Calculated properties

When cubic Ni-Be-Zn compound NiBe4Zn (F-43m) is calculated with r2SCAN, the total magnetic moment per atom is 0.00 μB per atom. We ran HSE06 on orthorhombic CuSi2N3 (Cmc21) and found that its total magnetic moment per atom is 0.00 μB per atom. When tetragonal Co3Ti15N11 (cobalt titanium nitride) (P4/mmm) is calculated with r2SCAN (remark: the magnetic order is undecided), the total magnetic moment per atom is 0.11 μB per atom. When low-temperature 2H-BaMnO3 is calculated with r2SCAN, the total magnetic moment per atom is 0.00 μB per atom.